Calculated properties

## LaCd<sub>2</sub>SnGe (I4mm, #107)
DFT-PBEsol results
volume per atom: 24.2 Å3/atom

## Li<sub>2</sub>AlRhO<sub>4</sub> (P2/m, #10)
N12 results
remark: without LO-TO splitting
top zone-centre optical mode: 625 cm-1

## LiBaSrCuO<sub>4</sub> (Pmmm, #47)
DFT-PBEsol results
remark: doubtful: two programs disagree under PBEsol
total (electronic + ionic) dielectric constant: 20.8

## Li<sub>2</sub>BaCaSb<sub>2</sub> (P-3m1, #164)
r2SCAN+SOC results
volume per atom: 28.0 Å3/atom

## BaSr<sub>2</sub>CaS<sub>4</sub> (P2/m, #10)
DFT-PBEsol results
volume per atom: 26.9 Å3/atom

## Sr<sub>2</sub>Pd<sub>3</sub>In (R-3m, #166)
DFT-HSE06 results
calculated E<sub>gap</sub>: 0.00 eV

## AuCoS2 (R-3m)
PBEsol+U results
volume per atom: 16.2 Å3/atom

## Au<sub>3</sub>B<sub>2</sub> (R-3c, #167)
PET-OMAD-S (machine-learned potential) results
heat of formation: 0.49 eV atom⁻¹

## FrCsAgAlCl<sub>6</sub> (F-43m, #216)
DFT-PBEsol results
conduction-band effective mass: 0.30 m₀

## Ge<sub>6</sub>SiO<sub>8</sub> (F-43m, #216)
DFT-PBEsol results
compression modulus: 41 GPa

## Ni2CuPb (I4/mmm)
DFT (LDA) results
lowest optical-branch frequency at the BZ center (negative for an imaginary mode): 122.0 cm-1

## TaNiSi (F-43m, #216), external pressure of 5 GPa
DFT-PBEsol results
electronic DOS in a window of about ±0.2 eV centered on the Fermi energy: 0.726 states/eV per atom
average Fermi velocity: 3.870 10⁵ m/s
orientationally averaged unscreened plasma frequency: 4.821 eV
directionally averaged resistivity–mean free path product: 9.024 10⁻¹⁶ Ω m²

## Pd<sub>4</sub>Ag<sub>3</sub> (I4/mmm, #139)
PET-OMat-S (machine-learned potential) results
remark: without LO-TO splitting
top zone-centre optical mode: 189 cm-1

## V<sub>2</sub>H (I4<sub>1</sub>/amd, #141)
DFT-HSE06 results
calculated E<sub>gap</sub>: 0.00 eV
measured: VH0.5 (alloy): band gap 0 eV (a metal, no gap)

## RhAg<sub>3</sub>Zn<sub>4</sub> (P4/mmm, #123)
DFT-PBEsol results
electronic DOS in a window of about ±0.2 eV centered on the Fermi energy: 0.264 states/eV per atom

## BaReF<sub>6</sub> (R-3, #148)
DFT-r2SCAN results
remark: without LO-TO splitting
top zone-centre optical mode: 641 cm-1